First-principles data

Crystal	System	Method	Remark	Cl 2p3/2 BE (vs. E$_F$, one-point calibration to experiment) [eV]
clean NiSi(010) slab (Miller indices referred to the Pnma cell with b shortest)	Cl atom (bonded to Sn, and to Ni of the surface) of intact adsorbed SnCl4, coverage 0.89 per nm²	RPBE ΔSCF on r2SCAN+rVV10 geometries	its lab check passed, but had no case like this; the thin slab distorts; the surface is metastable, as it has a lower form; partly dissociated, with a bond stretched by over 18%; at best metastable, as a reacted form is lower	198.56
bare W(110) surface	Cl atom (in Cl3MoO; bonded to Mo, and to 2 W of the surface) of the adsorbed product of the step MoOCl4 → MoOCl3* + Cl*, coverage 0.88 per nm²	PBEsol ΔSCF on r2SCAN+rVV10 geometries	its lab check passed, but had no case like this; not fully relaxed in its magnetic state; the product may have lower forms	199.25